Relaxed structures from a DFT study of B on Ga's site at the As core of the Lomer edge dislocation in GaAs (F-43m)

They can include metastable forms and reference structures, such as a clean host or a free molecule. Learned potentials proposed many of the starting structures, and made any amorphous part.

The defect in the dipole's cell (As280BGa279), relaxed in r2SCAN:
560
Lattice="19.9079 -20.1493 -2.0116 19.9108 20.1493 1.9971 0 0 16.0337" pbc="T T T"
Ga 19.946 -18.003 -0.006
As 22.039 -16.565 -0.008
As 18.065 -16.515 -0.008
Ga 20.429 -12.252 -0.006
Ga 24.426 -12.282 -0.009
Ga 16.531 -12.147 -0.001
Ga 12.579 -12.04 0.039
As 26.507 -10.882 -0.01
As 18.519 -10.759 -0.004
As 22.445 -10.813 -0.009
As 10.615 -10.668 -0.006
As 14.593 -10.727 0.023
Ga 8.634 -6.675 -0.002
Ga 12.596 -6.674 -0.005
Ga 16.49 -6.573 -0.005
Ga 20.364 -6.477 -0.008
Ga 24.377 -6.465 -0.011
Ga 28.469 -6.372 -0.011
Ga 32.581 -6.372 -0.012
As 10.615 -5.361 -0.004
As 6.729 -5.225 -0.003
As 14.502 -5.225 -0.005
As 18.348 -5.045 -0.007
As 22.315 -5.027 -0.009
As 26.357 -4.969 -0.012
As 34.693 -4.969 -0.014
As 30.525 -4.846 -0.013
Ga 9.399 -1.237 -0.004
Ga 11.833 -1.238 -0.004
Ga 5.553 -0.823 -0.001
Ga 15.678 -0.822 -0.006
Ga 1.541 -0.744 0
Ga 19.69 -0.744 -0.007
Ga 23.728 -0.696 -0.008
Ga 37.323 -0.695 -0.013
Ga 27.83 -0.581 0.006
Ga 33.221 -0.58 0.004
As 19.555 -19.407 1.997
Ga 18.242 -15.095 1.997
Ga 22.235 -15.14 1.996
As 20.294 -13.677 1.996
As 24.332 -13.737 1.995
As 16.408 -13.524 1.998
Ga 18.524 -9.363 1.997
Ga 22.451 -9.366 1.995
Ga 26.498 -9.391 1.994
Ga 30.525 -9.398 1.993
Ga 10.616 -9.33 2
Ga 14.616 -9.345 1.998
As 8.607 -8.016 2.001
As 12.623 -8.015 1.999
As 16.567 -7.944 1.998
As 20.465 -7.901 1.996
As 24.462 -7.926 1.994
As 28.511 -7.871 1.993
Ga 10.615 -4.029 2
Ga 6.846 -3.864 2.001
Ga 14.386 -3.864 1.999
Ga 18.156 -3.63 1.997
Ga 22.128 -3.596 1.995
Ga 26.221 -3.515 1.991
Ga 34.83 -3.515 1.989
Ga 30.526 -3.355 1.993
As 8.791 -2.511 2
As 12.44 -2.512 2
As 5.121 -2.215 2.003
As 16.11 -2.215 1.998
As 20.045 -2.152 1.997
As 24.057 -2.117 1.995
As 36.993 -2.117 1.99
As 28.224 -2.016 1.991
As 32.827 -2.016 1.989
Ga 8.181 1.911 2.002
Ga 13.051 1.911 1.999
Ga 4.051 2.099 2.005
Ga 17.182 2.099 1.998
Ga 21.195 2.146 1.998
Ga 25.134 2.204 1.997
Ga 35.918 2.205 1.992
Ga 28.82 2.744 2.047
Ga 32.233 2.745 2.046
As 10.616 3.109 2
As 6.237 3.469 2.002
As 14.995 3.468 1.999
As 19.102 3.584 1.997
As 23.076 3.634 1.996
As 26.769 3.936 1.998
As 34.283 3.938 1.996
Ga 8.598 7.721 2.001
Ga 12.635 7.721 2
Ga 16.716 7.866 1.999
Ga 20.713 7.897 1.999
Ga 24.611 8.002 2
Ga 28.563 8.109 2.038
As 10.617 9.246 2
As 14.634 9.267 1.999
As 18.696 9.335 1.999
As 22.623 9.39 1.998
As 26.548 9.421 2.023
Ga 24.652 13.576 1.995
Ga 16.765 13.684 1.998
Ga 20.777 13.672 1.997
As 18.827 15.122 1.997
As 22.793 15.104 1.996
As 30.526 4.4 2.225
Ga 19.946 -18.004 4
As 22.039 -16.565 4
As 18.066 -16.515 4.002
Ga 20.429 -12.252 3.998
Ga 24.426 -12.283 3.998
Ga 16.531 -12.146 3.997
Ga 12.579 -12.04 3.959
As 26.507 -10.882 3.998
As 18.519 -10.759 3.999
As 22.445 -10.813 3.998
As 10.615 -10.668 4.007
As 14.593 -10.727 3.974
Ga 8.634 -6.675 4.005
Ga 12.596 -6.674 4.003
Ga 16.49 -6.573 4.002
Ga 20.364 -6.477 4
Ga 24.377 -6.465 3.998
Ga 28.468 -6.374 3.997
Ga 32.583 -6.374 3.996
As 10.615 -5.361 4.005
As 6.729 -5.225 4.005
As 14.502 -5.225 4.003
As 18.348 -5.045 4.001
As 22.315 -5.028 4
As 26.357 -4.969 3.998
As 34.693 -4.969 3.996
As 30.525 -4.849 3.997
Ga 9.399 -1.238 4.005
Ga 11.833 -1.238 4.005
Ga 5.553 -0.823 4.007
Ga 15.678 -0.823 4.002
Ga 1.542 -0.745 4.008
Ga 19.69 -0.745 4.001
Ga 23.727 -0.699 4
Ga 37.324 -0.699 3.995
Ga 27.813 -0.626 3.998
Ga 33.238 -0.626 3.996
As 7.749 0.529 4.006
As 13.481 0.53 4.003
As 3.677 0.694 4.008
As 17.554 0.694 4.001
As 21.585 0.742 4
As 25.624 0.815 4
As 35.428 0.816 3.994
As 29.284 1.33 3.998
As 31.77 1.332 3.997
Ga 10.616 4.635 4.005
Ga 6.394 4.912 4.006
Ga 14.839 4.912 4.003
Ga 18.906 5.009 4.001
Ga 22.9 5.053 4.001
Ga 26.772 5.314 3.998
Ga 34.281 5.315 3.996
B 30.526 5.541 3.997
As 8.577 6.216 4.005
As 12.655 6.215 4.004
As 16.809 6.411 4.002
As 20.847 6.471 4.001
As 24.733 6.624 3.999
As 28.769 6.68 3.998
As 32.283 6.68 3.996
Ga 14.644 10.758 4.003
Ga 18.691 10.783 4.002
Ga 22.617 10.786 4
Ga 26.526 10.803 3.999
As 16.68 12.223 4.002
As 20.676 12.247 4.001
As 24.574 12.206 3.999
As 12.631 12.278 4.003
Ga 22.986 16.518 4.001
Ga 19.014 16.553 4.002
As 21.097 17.997 4.001
As 30.526 4.4 5.769
Ga 28.82 2.744 5.949
Ga 32.233 2.745 5.948
As 19.556 -19.406 6.005
Ga 18.289 -15.096 6.005
Ga 22.256 -15.141 6.004
As 20.326 -13.673 6.004
As 24.344 -13.736 6.003
As 16.475 -13.519 6.005
Ga 14.601 -9.369 5.984
Ga 18.522 -9.365 6.003
Ga 22.45 -9.366 6.002
Ga 26.498 -9.391 6.002
Ga 30.525 -9.398 6.001
Ga 10.615 -9.331 6.011
As 8.608 -8.02 6.007
As 12.622 -8.019 6.005
As 16.555 -7.959 5.996
As 20.463 -7.903 6.003
As 24.461 -7.926 6.003
As 28.511 -7.871 6.002
Ga 10.615 -4.03 6.01
Ga 6.846 -3.865 6.009
Ga 14.386 -3.865 6.008
Ga 18.156 -3.631 6.005
Ga 22.128 -3.596 6.004
Ga 26.221 -3.515 6.005
Ga 34.83 -3.515 6.003
Ga 30.526 -3.355 6.001
As 8.791 -2.512 6.009
As 12.439 -2.513 6.009
As 5.121 -2.216 6.011
As 16.11 -2.215 6.006
As 20.045 -2.152 6.005
As 24.057 -2.117 6.004
As 36.993 -2.117 6
As 28.224 -2.017 6.005
As 32.827 -2.016 6.004
Ga 8.181 1.911 6.011
Ga 13.051 1.911 6.007
Ga 4.051 2.099 6.012
Ga 17.182 2.099 6.005
Ga 21.195 2.145 6.003
Ga 25.134 2.204 6.003
Ga 35.918 2.205 5.997
As 10.616 3.109 6.009
As 6.237 3.469 6.011
As 14.994 3.468 6.007
As 19.102 3.584 6.006
As 23.075 3.634 6.006
As 26.769 3.936 5.999
As 34.283 3.937 5.997
Ga 8.598 7.721 6.009
Ga 12.635 7.721 6.008
Ga 16.716 7.866 6.006
Ga 20.713 7.897 6.003
Ga 24.611 8.002 5.998
Ga 28.563 8.109 5.958
As 10.617 9.246 6.008
As 14.634 9.267 6.007
As 18.697 9.335 6.005
As 22.623 9.39 6.001
As 26.548 9.421 5.975
Ga 24.652 13.576 6.003
Ga 16.765 13.684 6.007
Ga 20.777 13.672 6.005
As 18.827 15.122 6.006
As 22.793 15.104 6.005
Ga 30.526 5.57 7.904
Ga 19.951 -18.004 8.009
As 22.044 -16.565 8.009
As 18.075 -16.512 8.01
Ga 24.431 -12.281 8.008
Ga 20.439 -12.249 8.009
Ga 16.543 -12.143 8.009
Ga 12.623 -11.989 8.01
As 26.51 -10.88 8.007
As 18.529 -10.755 8.01
As 22.452 -10.81 8.008
As 10.615 -10.676 8.013
As 14.63 -10.689 8.007
Ga 8.632 -6.68 8.013
Ga 12.598 -6.679 8.011
Ga 16.486 -6.582 8.003
Ga 20.364 -6.479 8.008
Ga 24.377 -6.465 8.008
Ga 28.469 -6.372 8.007
Ga 32.582 -6.372 8.006
As 10.615 -5.367 8.011
As 6.729 -5.228 8.013
As 14.502 -5.227 8.011
As 18.344 -5.051 8.005
As 22.314 -5.028 8.008
As 26.357 -4.969 8.009
As 34.693 -4.97 8.007
As 30.525 -4.846 8.007
Ga 9.398 -1.239 8.014
Ga 11.833 -1.239 8.014
Ga 5.553 -0.824 8.015
Ga 15.678 -0.823 8.01
Ga 1.542 -0.746 8.017
Ga 19.689 -0.746 8.01
Ga 23.727 -0.696 8.007
Ga 37.324 -0.696 8.002
Ga 27.83 -0.581 7.99
Ga 33.221 -0.58 7.988
As 7.75 0.529 8.015
As 13.481 0.529 8.011
As 3.677 0.694 8.016
As 17.554 0.694 8.009
As 21.584 0.743 8.008
As 25.621 0.822 8.008
As 35.431 0.824 8.002
As 29.286 1.405 7.968
As 31.767 1.407 7.967
Ga 10.616 4.635 8.013
Ga 6.401 4.912 8.015
Ga 14.832 4.911 8.011
Ga 18.886 5.008 8.01
Ga 22.853 5.052 8.009
Ga 26.682 5.306 8.004
Ga 34.371 5.307 8.002
As 8.581 6.216 8.013
As 12.652 6.216 8.012
As 16.796 6.413 8.011
As 20.816 6.476 8.009
As 24.667 6.629 8.006
As 28.521 6.831 7.998
As 32.531 6.832 7.997
Ga 14.644 10.758 8.011
Ga 18.692 10.782 8.009
Ga 22.62 10.784 8.005
Ga 26.541 10.779 7.984
As 16.681 12.222 8.011
As 20.678 12.246 8.008
As 24.587 12.19 7.996
As 12.631 12.278 8.013
Ga 22.986 16.518 8.009
Ga 19.014 16.553 8.011
As 21.097 17.997 8.009
As 19.557 -19.407 10.013
Ga 18.293 -15.095 10.014
Ga 22.258 -15.141 10.013
As 20.329 -13.672 10.013
As 24.346 -13.736 10.012
As 16.479 -13.518 10.015
Ga 18.528 -9.363 10.015
Ga 22.454 -9.364 10.013
Ga 26.5 -9.389 10.012
Ga 30.525 -9.397 10.011
Ga 10.615 -9.335 10.017
Ga 14.621 -9.343 10.015
As 8.607 -8.021 10.018
As 12.623 -8.02 10.016
As 16.571 -7.942 10.015
As 20.468 -7.9 10.014
As 24.464 -7.923 10.014
As 28.512 -7.868 10.012
Ga 10.615 -4.035 10.017
Ga 6.845 -3.867 10.018
Ga 14.387 -3.867 10.016
Ga 18.153 -3.638 10.013
Ga 22.129 -3.596 10.012
Ga 26.228 -3.501 10.006
Ga 34.823 -3.502 10.004
Ga 30.526 -3.342 10.007
As 8.791 -2.516 10.017
As 12.439 -2.517 10.017
As 5.121 -2.217 10.019
As 16.11 -2.216 10.014
As 20.042 -2.156 10.013
As 24.057 -2.114 10.011
As 36.993 -2.114 10.007
As 28.23 -1.992 10
As 32.82 -1.992 9.998
Ga 8.182 1.91 10.019
Ga 13.049 1.91 10.015
Ga 4.054 2.098 10.02
Ga 17.178 2.098 10.014
Ga 21.19 2.145 10.013
Ga 25.129 2.21 10.013
Ga 35.923 2.211 10.007
Ga 28.798 2.7 10.003
Ga 32.254 2.702 10.002
As 10.616 3.109 10.017
As 6.24 3.469 10.019
As 14.992 3.468 10.015
As 19.096 3.584 10.014
As 23.066 3.636 10.014
As 26.768 3.937 10.01
As 34.284 3.938 10.008
As 30.526 4.301 9.963
Ga 8.6 7.722 10.018
Ga 12.634 7.721 10.017
Ga 16.711 7.867 10.015
Ga 20.703 7.9 10.013
Ga 24.598 8.005 10.01
Ga 28.519 8.16 10.008
As 10.617 9.247 10.018
As 14.631 9.269 10.017
As 18.689 9.338 10.015
As 22.612 9.394 10.012
As 26.511 9.46 10.008
Ga 24.656 13.567 10.003
Ga 16.766 13.684 10.016
Ga 20.778 13.67 10.013
As 18.827 15.121 10.014
As 22.797 15.098 10.009
Ga 19.951 -18.005 12.017
As 22.044 -16.565 12.017
As 18.075 -16.512 12.017
Ga 24.431 -12.282 12.016
Ga 20.438 -12.249 12.018
Ga 16.543 -12.144 12.021
Ga 12.623 -11.989 12.023
As 26.511 -10.881 12.015
As 18.529 -10.755 12.02
As 22.452 -10.811 12.016
As 10.615 -10.676 12.021
As 14.63 -10.689 12.023
Ga 8.632 -6.679 12.023
Ga 12.599 -6.678 12.021
Ga 16.486 -6.582 12.028
Ga 20.365 -6.478 12.018
Ga 24.382 -6.458 12.016
Ga 28.47 -6.366 12.015
Ga 32.58 -6.366 12.014
As 10.615 -5.367 12.022
As 6.728 -5.227 12.023
As 14.503 -5.227 12.021
As 18.345 -5.05 12.022
As 22.316 -5.026 12.017
As 26.362 -4.956 12.015
As 34.688 -4.956 12.013
As 30.525 -4.837 12.014
Ga 9.399 -1.239 12.02
Ga 11.833 -1.24 12.02
Ga 5.554 -0.824 12.023
Ga 15.677 -0.824 12.018
Ga 1.543 -0.747 12.023
Ga 19.688 -0.747 12.017
Ga 23.727 -0.695 12.016
Ga 37.324 -0.695 12.011
Ga 27.824 -0.603 12.015
Ga 33.226 -0.602 12.013
As 7.75 0.528 12.022
As 13.48 0.529 12.019
As 3.678 0.693 12.024
As 17.553 0.694 12.017
As 21.582 0.742 12.016
As 25.622 0.821 12.017
As 35.43 0.823 12.011
As 29.284 1.366 12.014
As 31.769 1.368 12.013
Ga 10.616 4.635 12.021
Ga 6.403 4.912 12.023
Ga 14.83 4.911 12.02
Ga 18.883 5.008 12.018
Ga 22.848 5.053 12.017
Ga 26.676 5.306 12.015
Ga 34.377 5.308 12.013
Ga 30.526 5.57 12.014
As 8.581 6.216 12.022
As 12.651 6.216 12.021
As 16.794 6.413 12.019
As 20.812 6.477 12.018
As 24.662 6.63 12.016
As 28.518 6.829 12.015
As 32.534 6.83 12.013
Ga 14.642 10.76 12.021
Ga 18.688 10.785 12.02
Ga 22.614 10.786 12.017
Ga 26.521 10.805 12.016
As 16.678 12.225 12.022
As 20.673 12.248 12.018
As 24.57 12.207 12.016
As 12.63 12.281 12.022
Ga 22.989 16.511 12.017
Ga 19.014 16.554 12.018
As 21.1 17.993 12.017
As 19.555 -19.405 14.023
Ga 18.289 -15.097 14.022
Ga 22.256 -15.141 14.021
As 20.326 -13.674 14.022
As 24.345 -13.736 14.02
As 16.475 -13.52 14.025
Ga 14.601 -9.369 14.046
Ga 18.522 -9.365 14.026
Ga 22.451 -9.365 14.021
Ga 26.499 -9.389 14.019
Ga 30.525 -9.397 14.018
Ga 10.615 -9.331 14.023
As 8.607 -8.02 14.029
As 12.622 -8.019 14.027
As 16.555 -7.959 14.034
As 20.464 -7.902 14.023
As 24.462 -7.924 14.018
As 28.511 -7.869 14.018
Ga 10.615 -4.03 14.024
Ga 6.846 -3.864 14.026
Ga 14.386 -3.864 14.025
Ga 18.157 -3.63 14.022
Ga 22.13 -3.594 14.021
Ga 26.229 -3.501 14.024
Ga 34.822 -3.501 14.022
Ga 30.526 -3.341 14.021
As 8.791 -2.512 14.025
As 12.439 -2.513 14.025
As 5.121 -2.215 14.028
As 16.11 -2.215 14.023
As 20.045 -2.151 14.022
As 24.058 -2.113 14.021
As 36.992 -2.113 14.016
As 28.23 -1.992 14.03
As 32.82 -1.992 14.028
Ga 8.182 1.91 14.027
Ga 13.049 1.91 14.023
Ga 4.054 2.098 14.029
Ga 17.178 2.098 14.022
Ga 21.19 2.144 14.021
Ga 25.129 2.21 14.02
Ga 35.924 2.21 14.015
Ga 28.798 2.7 14.026
Ga 32.254 2.702 14.025
As 10.616 3.108 14.025
As 6.24 3.468 14.027
As 14.992 3.468 14.024
As 19.096 3.584 14.022
As 23.066 3.636 14.021
As 26.768 3.937 14.02
As 34.284 3.938 14.018
Ga 8.6 7.721 14.026
Ga 12.634 7.721 14.025
Ga 16.711 7.867 14.024
Ga 20.704 7.899 14.023
Ga 24.598 8.005 14.022
Ga 28.519 8.159 14.021
As 10.617 9.247 14.026
As 14.631 9.268 14.025
As 18.69 9.337 14.024
As 22.612 9.394 14.022
As 26.511 9.459 14.024
Ga 24.656 13.567 14.029
Ga 16.761 13.691 14.025
Ga 20.777 13.671 14.024
As 18.826 15.123 14.023
As 22.796 15.099 14.026
As 30.526 4.301 14.065
As 7.749 0.53 16.031
As 13.481 0.53 16.028
As 3.677 0.695 16.033
As 17.554 0.695 16.026
As 21.585 0.744 16.026
As 25.621 0.823 16.026
As 35.43 0.824 16.02
Ga 10.616 4.635 16.03
Ga 6.401 4.911 16.031
Ga 14.831 4.911 16.028
Ga 18.886 5.008 16.026
Ga 22.853 5.051 16.026
Ga 26.682 5.306 16.026
Ga 34.371 5.307 16.024
As 8.581 6.216 16.03
As 12.652 6.215 16.029
As 16.796 6.412 16.028
As 20.816 6.475 16.027
As 24.667 6.629 16.026
As 28.521 6.831 16.031
As 32.531 6.832 16.03
Ga 14.643 10.76 16.029
Ga 18.691 10.783 16.028
Ga 22.62 10.785 16.028
Ga 26.541 10.78 16.047
As 16.68 12.224 16.027
As 20.678 12.246 16.028
As 24.587 12.191 16.035
As 12.631 12.28 16.028
Ga 22.985 16.519 16.026
Ga 19.012 16.555 16.028
As 21.097 17.998 16.026
As 29.286 1.405 16.061
As 31.767 1.407 16.06
Ga 30.526 5.57 16.123
